Calculated properties

We ran DFT-HSE06 on Al-site Ca neighboring Al-site Si in α-Al2O3 (No. 167) (charge +2, spin 1, about C1 symmetry, nucleus: Ca with 6 O at 2.07 to 2.35 Å, part of the defect, 4.13 Å from the atom with the most spin) (remark: the isotropic part lacks core polarization) and found that its principal ⁴³Ca hyperfine coupling smallest in magnitude is -9.35 MHz, its intermediate-magnitude principal value of the ⁴³Ca hyperfine tensor is -12.1 MHz and its largest-magnitude principal value of the ⁴³Ca hyperfine tensor is -15.7 MHz.
We ran RPBE//rev-vdW-DF2 on Al(N(CH3)2)3 adsorbed on Al-terminated RuAl(100) precovered with 1.9 (EtCp) per nm² (1.61 nm² of surface per periodic cell) (remark: the layer has a lower arrangement that the search missed; the search may have missed a lower arrangement of the layer; a rough estimate, and no saddle) and found that its energy for the molecule to squeeze through the adlayer, with the gas-phase molecule as zero is 0.90 eV.
When an O atom (bonded to 3 Ga; 2.83 Å from the defect) at an O vacancy holding two H (charge 0; as two H on metals; the missing O was bonded to 3 Ga; nearest metals Ga at 2.0 Å, Ga at 2.1 Å, Ga at 2.5 Å, Ga at 3.4 Å and In at 3.5 Å) in a-InGaO (In:Ga = 1:5) is calculated with DFT-r2SCAN (remark: not checked against measurements; a learned potential made the glass; with the core hole its sign may differ), the initial-state chemical shift of the O 1s binding energy from its mean in the defect-free film is -0.01 eV and the O 1s binding energy shift in the initial-state approximation, relative to the same atom without the defect is -0.06 eV.
We ran r2SCAN on PBEsol geometries on In on Ta's site at the 1/2⟨111⟩ edge dislocation in Ta (Im-3m) (Burgers vector 1/2⟨111⟩, line along ⟨112⟩, glide plane (110), one defect per 8.0 Å of line) (remark: this method missed its lab check) and found that its defect–dislocation binding energy, positive for attraction is 0.13 eV.
When the reaction O-AlMe2* + MeOH → O-AlMe(OMe)* + CH4 (co-reactant's ligand exchange; following O-H* + AlMe3 → O-AlMe2* + CH4; the grafted Al is bonded to one O and one OH of the surface) on (101)-oriented alpha-cristobalite SiO2 with a silanol number of 4.9 OH/nm2 (all single silanols) (calculated in a cell of 1.63 square nanometers) is calculated with HSE06-D3(BJ)//r2SCAN+rVV10, the lowest unoccupied orbital energy of the slab on the vacuum scale after the step, once any gaseous product has left is -1.12 eV.
We ran ωB97X-D3(BJ) on the gas-phase ligand exchange NiCl2 + Al(N(CH3)2)3 → Ni(N(CH3)2)Cl + Al(N(CH3)2)2Cl and found that its Ni–Cl interatomic distance for the bond that reacts in the first reactant is 2.07 Å, its first-reactant Mayer bond order for the Ni–Cl bond that undergoes reaction is 1.15, its Ni partial charge in the first reactant (Hirshfeld scheme) is 0.41 e, its reacting Al-N bond distance in reactant 2 is 1.78 Å, its MBO of the reacting Al–N bond in reactant 2 is 1.11 and its Hirshfeld partial charge on the Al atom of the second reactant is 0.58 e.
When the band of the N-H stretch of weakly hydrogen-bonded NH bonded to two Si (one mode per cell) at the reacting site before the step N-HfCl3* + N2H4 → N-HfCl2(NHNH2)* + HCl (earlier: HfCl4 binds at N-H and loses Cl as HCl) on β-Si3N4(0001) surface terminated with 6.0 NH2 and 6.0 NH per nm² (cell covering 1.5 square nanometres) is calculated with r2SCAN+rVV10 (remark: such values missed their lab check in r2SCAN+rVV10; rough for a hydrogen-bonded group), the Morse-estimated fundamental ν01 is 3192 1/cm.
When wurtzite-structure Al0.67Sc0.33N containing 2.08 at.% magnesium and 2.08 at.% silicon relative to total cations (zero stress, one Al30Sc16SiMgN48 special quasirandom structure (SQS)) is calculated with r2SCAN+rVV10, the mass density ρ is 3.383 g/cc, the effective IR-active phonon frequency for E ⊥ c is 612 1/cm and the effective polar phonon frequency for E ∥ c is 494 1/cm.
We ran PBEsol ΔSCF on r2SCAN+rVV10 geometries on an F atom (bonded to Ti of the surface) of reacted NF3 (split into F2HN (with H from the slab, with no bond to the surface) and F (on Ti)) on fully NH-covered TiN(111), with NH on the N sites that continue the bulk lattice (at a coverage of 1.08/nm²) (remark: not checked against measurements; an idealized termination; other products may be lower) and found that its BE(F 1s) + Φ(adsorbate-free surface) − BE(F 1s, F bonded to N in NF3 gas) is -7.28 eV.
When the aqueous cleavage of the Sn-O bond of Sn(CH3)(OH)2-OSn(OH)2CH3 (a cluster model of a tin-oxo resist) by Cl⁻ (1 M etchant, 3 more waters treated explicitly, bond from the metal to the incoming group forms first) is calculated with ωB97M-V/SMD//B3LYP-D4 (remark: this method missed its lab check; includes the metal's uptake of water; the metal may hold too few waters; forms with a further bridge, which can be much lower, were left out), the free energy of the pre-reaction complex with respect to the isolated reactants at 25 °C is -8.8 kJ mol⁻¹, the Gibbs free energy of the first transition state (Sn-Cl bond formation) relative to the separated reactants at 25 °C is -1.7 kJ mol⁻¹, the Gibbs free energy of TS2 (Sn–O bond cleavage) relative to the separated reactants at 25 °C is -0.8 kJ mol⁻¹ and the product-complex free energy at 25 °C, referenced to the free reactants is -12.3 kJ mol⁻¹.
We ran r2SCAN on r2SCAN+rVV10 geometries on an F atom (in C2HF3O2; bonded to C; one of 3 alike) of reacted CF3COOH (inserted into a surface Si-N bond) on non-crystalline Si2N2O with 1.7 NH2, 3.4 OH and 3.4 NH terminations per nm² (at a coverage of 0.85/nm²) (remark: one small patch, and a learned potential made the glass; the surface is metastable, as it has a lower form; other products may be lower) and found that its ground-state q_Bader(F) is -0.66 e, its final-state Bader charge of F, including the core-hole charge is 0.07 e, its screening electrons gained by the adsorbate with the core hole (Bader count, which overstates charge transfer) is 0.18 and its range of initial-state F 1s core-level shifts among like atoms (max − min) is 0.09 eV.
When a Fe adatom on bare MgO(100) is calculated with r2SCAN+rVV10, the nearest-neighbor O distance at the saddle point of the minimum-barrier hop is 2.31 Å, the adatom height at the transition state of the easiest hop, relative to the clean surface's outermost atom is 1.90 Å, the net Bader charge at the saddle point of the lowest-energy hopping path is -0.05 e and the abs(μ_spin) on the adatom (Hirshfeld, easiest-hop saddle) is 3.83 Bohr magnetons.